Calculations on ordered ScTlS0.5Se1.5 [No. 156] with ωB97X yield a calculated energy gap of 4.91 eV.